compound & case & theory & remark & thermochemical threshold Eth(0 K) [eV] \\
\hline
electron-induced breakup of a free AlCl2(NSi2H6) molecule into structurally rearranged AlCl(NSi2H6)⁺, a neutral chlorine atom and 2 outgoing electrons & - & ωB97M-V//ωB97X-D3(BJ) & not checked against measurements & 11.86 \\
electron-attachment-induced cleavage of vapor-phase AsFBr2 into neutral AsFBr and the atomic bromine anion & - & B2GP-PLYP-D3(BJ)//ωB97X-D3(BJ) & not checked against measurements & -0.57 \\
HCO + H⁺ + 2e⁻ channel in the electron ionization of gas-phase HCHO & - & CCSD(T)//ωB97X-D3(BJ) & not checked against measurements & 17.33 \\
gas-phase dissociative ionization e⁻ + Htfac → CF3C(OH)CHC(O)CH2 + H⁺ + 2 e⁻ & parent molecule: trifluoroacetylacetone (enol) & ωB97M-V//ωB97X-D3(BJ) & - & 17.53 \\
gas-phase dissociative ionization e⁻ + BMe2(StBu) → BMe(StBu) + CH3⁺ + 2 e⁻ & - & r²SCAN-D4//ωB97X-D3(BJ) & not checked against measurements & 13.95 \\
the gas-phase dissociative electron attachment e⁻ + AlH2(NEt2) → AlH(NEt2)⁻ + H & - & ωB97M-V//ωB97X-D3(BJ) & not checked against measurements & 2.56 \\
MgCl + H⁺ + 2e⁻ channel in the electron ionization of gas-phase MgHCl & - & PBE0-D3(BJ)//ωB97X-D3(BJ) & not checked against measurements & 16.39 \\
electron-attachment-induced cleavage of vapor-phase HfO(OH)2 into neutral Hf(OH)2 and the atomic oxygen anion & - & PBE0-D3(BJ)//ωB97X-D3(BJ) & not checked against measurements & 5.54 \\
gas-phase dissociative ionization e⁻ + SiMe2(nBu) → SiMe(nBu)⁺ + CH3 + 2 e⁻ & - & CCSD(T)//ωB97X-D3(BJ) & not checked against measurements & 9.91 \\
gas-phase dissociative electron attachment e⁻ + Ti(OMe)2 → Ti(OMe) + OCH3⁻ & - & B2GP-PLYP-D3(BJ)//ωB97X-D3(BJ) & not checked against measurements; a ground state's spin is unsure & 3.63 \\
dissociative electron capture by gaseous AlCl2Br to give AlClBr⁻ and atomic chlorine & - & r²SCAN-D4//ωB97X-D3(BJ) & not checked against measurements & 2.66 \\
gas-phase ion-pair formation e⁻ + AlMe(O2CH) → AlMe⁺ + O2CH⁻ + e⁻ & - & CCSD(T)//ωB97X-D3(BJ) & not checked against measurements & 8.57 \\
the gas-phase dissociative ionization e⁻ + GeCl2(NH2)2 → GeCl2(NH2) + NH2⁺ + 2 e⁻ & - & ωB97M-V//ωB97X-D3(BJ) & not checked against measurements & 14.71 \\
the gas-phase dissociative electron attachment e⁻ + ZrMe2 → ZrMe⁻ + CH3 & - & PBE0-D3(BJ)//ωB97X-D3(BJ) & not checked against measurements; a ground state's spin is unsure & 2.38 \\
gas-phase dissociative ionization e⁻ + GeMe3(StBu) → GeMe2(StBu)⁺ + CH3 + 2 e⁻ & - & ωB97M-V//ωB97X-D3(BJ) & not checked against measurements & 9.29 \\
gas-phase dissociative ionization e⁻ + MeNHNH2 → NHMe + NH2⁺ + 2 e⁻ & parent molecule: methylhydrazine & PBE0-D3(BJ)//ωB97X-D3(BJ) & - & 13.72 \\